{"formula": "Ca3Y3Bi2Te4", "sg": "P-3m1", "xc": "rev-vdW-DF2", "mass density [g/cm^3]": 5.88, "energy above the convex hull of competing phases [meV/atom]": 4, "DOS at EF [per eV per atom]": 0.21}
{"formula": "Sc4BeB6", "sg": "Cmmm, no. 65", "xc": "r2SCAN", "mass density [g/cm^3]": 3.43, "cohesive energy (E_coh) [eV atom⁻¹]": 5.89, "DOS at EF [per eV per atom]": 0.356}
{"formula": "Na2N", "sg": "P4/nmm, no. 129", "xc": "rev-vdW-DF2", "mass density [g/cm^3]": 1.37, "DOS at EF [per eV per atom]": 0.424}
{"formula": "LaAl3C3", "sg": "P63/mmc", "xc": "r2SCAN", "mass density [g/cm^3]": 4.52, "energy above the convex hull of competing phases [meV/atom]": 49, "cohesive energy (E_coh) [eV atom⁻¹]": 5.63, "DOS at EF [per eV per atom]": 0.06}
{"formula": "Co5Si9P", "sg": "I-4, no. 82", "xc": "r2SCAN", "mass density [g/cm^3]": 5.15, "energy above the convex hull of competing phases [meV/atom]": 13, "cohesive energy (E_coh) [eV atom⁻¹]": 5.00, "DOS at EF [per eV per atom]": 0.27}
{"formula": "ZnTlAlSiAs4", "sg": "I-4, no. 82", "xc": "r²SCAN+rVV10", "mass density [g/cm^3]": 5.51, "energy above the convex hull of competing phases [meV/atom]": 49, "cohesive energy (E_coh) [eV atom⁻¹]": 3.35}
{"formula": "Cu12MgAl3S16", "sg": "I-43m", "xc": "r2SCAN", "mass density [g/cm^3]": 3.97, "energy above the convex hull of competing phases [meV/atom]": 30, "cohesive energy (E_coh) [eV atom⁻¹]": 3.94, "DOS at EF [per eV per atom]": 0.75}
{"formula": "Ni3Ga2Ge", "sg": "P-6m2, no. 187", "xc": "r2SCAN", "mass density [g/cm^3]": 7.77, "cohesive energy (E_coh) [eV atom⁻¹]": 4.29, "DOS at EF [per eV per atom]": 0.498}